DFT results

Formula  Symmetry  Method  Remark  ΔH_f [eV atom⁻¹]  experimental value
LiFe2SiP  I4mm, no. 107  DFT (r2SCAN)  -  -0.3  -
MgCd2S3  Immm, no. 71  DFT (r2SCAN)  -  -1.0  -
C40 TiSi2  -  hybrid DFT (HSE06)  -  -0.6  TiSi2 (Fddd): formation enthalpy = -42.9 kcal/mol (298 K)
Ag2TeF6  P-31m, no. 162  AM05  -  -1.5  -
Sr2P2O2S3  C2/m, no. 12  PBEsol+D3(BJ)  doubtful: it includes the strain energy of another functional's geometry  -1.7  -
Sc2PdAg  Fm-3m, no. 225  DFT (PBEsol)  -  -0.6  -
Tl2CdF4  I4/mmm, no. 139  DFT (LDA)  -  -1.9  -
HfTiO6  Pm  r2SCAN+D3(BJ)  -  -2.5  -
Hf3TaC2N2  P4/mmm, no. 123  DFT (r2SCAN)  -  -1.4  -
ordered BaSe0.25Te0.75  Pmmm, no. 47  r2SCAN+D4  -  -2.2  -
LaYRhPd  Amm2, no. 38  r2SCAN+rVV10  -  -0.8  -
AgIn2Au  I4mm, no. 107  BEEF-vdW  -  -0.1  -
CaSnSeO6  P312  r2SCAN+rVV10  -  -1.7  -
Sc4Se3S  Pm-3m  hybrid DFT (HSE06)  doubtful: it includes the strain energy of another functional's geometry  -1.8  -
Ti2PtRhCu2Al2  P-4m2  SCAN  -  -0.9  -
ScHf3N2S2  P3m1, no. 156  rev-vdW-DF2  -  -1.9  -
Mn2CuGe  P4/mmm, no. 123  DFT (LDA)  -  0.1  -
Cs2PbCl6  P-3m1  optB86b-vdW  -  -1.6  -
V4Se3S5  Cm  HSE06+D3(BJ)  -  -1.0  -
MoWAl  Cmcm, no. 63  hybrid DFT (HSE06)  -  0.0  -
ZnAsS3  C2/m  r2SCAN+D3(BJ)  -  -0.4  -
AgZn2GaSe4  I-42m, no. 121  DFT (PBEsol)  -  -0.5  -
Sr3Zn2P4  C2/m, no. 12  PET-MAD-S 1.6 (machine-learned potential)  -  -1.0  -
NaAgS  Cmme  DFT (PBEsol)  -  -0.6  -
Y2Ag2TeSe3  Cm, no. 8  PET-MAD-S 1.6 (machine-learned potential)  -  -1.4  -
V2W3C2N3  P-6m2, no. 187  hybrid DFT (HSE06)  -  -0.5  -
Cs2SrCaH6  Fm-3m, no. 225  BEEF-vdW  -  -0.4  -
RbPbTlBr6  P312  r2SCAN+rVV10  -  -1.2  -
Li2MgHgF6  R3, no. 146  DFT (r2SCAN)  -  -2.9  -
ordered Sn0.25Si0.5Ge0.25  Cm, no. 8  PET-OMat-S (machine-learned potential)  -  0.1  -
MoPt2Co  P4/mmm, no. 123  DFT (PBEsol)  -  -0.2  -
Zn4SSeTe2  Cm, no. 8  WC  doubtful: it includes the strain energy of another functional's geometry  -0.5  -